Simulation summary

HSE06 on r2SCAN geometries gives an O atom (bonded to 2 Ga and 1 Zn; 2.93 Å from the defect) at an O vacancy (charge 0; the missing O was bonded to 2 Ga and 1 Zn; nearest metals Ga at 1.5 Å, Ga at 1.8 Å, Ga at 3.2 Å, Zn at 3.3 Å and Zn at 3.4 Å) in amorphous indium gallium zinc oxide with an atomic ratio of In:Ga:Zn = 1:1:2 (remark: such values missed their lab check; a learned potential made the glass; includes a lasting rearrangement of the glass) a nuclear quadrupole coupling constant C_Q of ¹⁷O of -6.01 MHz. DFT-r2SCAN gives an O atom (bonded to 3 In and 1 Zn; to 2 In and 2 Zn without the defect; 2.70 Å from the defect) at interstitial H (charge -1; as H on metal; nearest metals Zn at 1.6 Å, Zn at 1.8 Å, In at 2.6 Å, In at 2.8 Å and Zn at 3.2 Å) in indium zinc oxide (amorphous, 1 In per 1 Zn) (remark: such values missed their lab check; a learned potential made the glass; usually not the lowest form at this charge; includes a lasting rearrangement of the glass) a nuclear quadrupole coupling constant C_Q of ¹⁷O of 2.16 MHz and a quadrupole asymmetry parameter η of 0.55.